Calculated properties

Compound  Symmetry  Case  Functional  Result
Rb<sub>2</sub>AlGaS<sub>4</sub>  C2  1/1 superlattice  HSE06 hybrid DFT  mean separation ⟨d⟩ between aluminum and its 4 closest neighbors 2.255 Å; mean separation ⟨d⟩ between gallium and its 4 closest neighbors 2.282 Å
AlGaSSe<sub>2</sub>  Imm2  1/1 superlattice  HSE06 hybrid DFT  mean separation ⟨d⟩ between aluminum and its 4 closest neighbors 2.376 Å